* wurtzite AlN (P63mc), Sc on Al's site next to Ti on Al's site, charge -1, spin 1, about Cs symmetry, nucleus: Al with 4 N at 1.86 to 1.90 Å, 2.92 Å from the atom with the most spin, mean of 2 alike: HSE ²⁷Al quadrupolar coupling constant -2.38 MHz, asymmetry parameter η 0.74, net unpaired spin inside the atomic Voronoi polyhedron 0.023 electrons, local s-channel spin population (PAW-sphere projection) 0.001 electrons, PAW-sphere p spin population of the atom 0.001 electrons, Nd↑ − Nd↓ in the atom's PAW sphere 0.004 electrons
* alpha-Al2O3 (R-3c, #167), Mg substituting for Al (Mg_Al), charge +1, spin 1, about C1 symmetry, nucleus: Al with 6 O at 1.83 to 1.99 Å, 6.6 Å from the atom with the most spin: HSE ²⁷Al quadrupolar coupling constant -2.52 MHz, asymmetry parameter η 0.49, net unpaired spin inside the atomic Voronoi polyhedron -0.008 electrons, local s-channel spin population (PAW-sphere projection) -0.003 electrons, PAW-sphere p spin population of the atom -0.005 electrons, Nd↑ − Nd↓ in the atom's PAW sphere -0.002 electrons